DFT results

crystal; space group; method; ΔEf [eV atom⁻¹]
La4Sb2Te; I-42d, no. 122; r2SCAN+rVV10; -1.42
kappa-phase FeMo4Hf9; -; r2SCAN; -0.09
CaLaPt2P2; P-3m1; r2SCAN; -1.41
Bi8Zn3La4; I-42m, no. 121; r2SCAN; -0.70